Task: estimate the rev-vdW-DF2 result for the band of the bend of GeH bonded to three Si (4 modes per cell) at the reacting site before the step H* + H* → H2(g) (at neighbouring atoms of two dimers in one row (Ge-H and Ge-H)) on otherwise bare Si(001)-2×1 (slab model with a cell area of 2.4 nm²).
Answer: harmonic vibrational frequency (intensity-weighted average) 538 cm^-1

Task: estimate the PBEsol at r²SCAN's lattice result for Hᵢ-Oᵢ in α-quartz silicon dioxide (charge +1, C1 symmetry, local vibrational mode: the highest of 3, mainly a stretch of O-H) (remark: rough, as the stretch pulls hard on its neighbours).
Answer: harmonic frequency 2926 cm^-1

Task: estimate the RPBE at r²SCAN's lattice result for N on O's site next to Si on Hf's site in monoclinic HfO2 in P21/c (charge -1, at a 4-fold site of O, C1 symmetry, local vibrational mode: the 2nd highest of 2) (remark: its lab check passed, but had no case like this; may lie within the host's longitudinal optical band).
Answer: harmonic frequency 819 cm^-1

Q: What does HSE06 at r²SCAN's lattice give for C_Si-Hf_Si in beta-silicon nitride (charge +1, C1 symmetry, local vibrational mode: the highest of 3, mainly a stretch of N-C)?
A: The harmonic frequency is 1386 cm^-1.